Simulation summary

Task: estimate the rev-vdW-DF2 result for the reaction MoCp(CO)2(NO)* → Mo(CO)2(NO)* + (Cp)* on Mo(110) precovered with 6.8 O per nm² (1.75 nm² cell) (remark: DFT didn't follow the whole path; the saddle is mainly another motion than the bond's breaking).
Answer: d(Mo–C) at the transition state for the bond being cleaved 2.35 Å, magnitude of the imaginary vibrational wavenumber at the saddle point, slab kept rigid 70 cm-1, q_Bader(ads) at the TS -2.72 e and zero-point vibrational energy correction to the forward reaction barrier -0.15 eV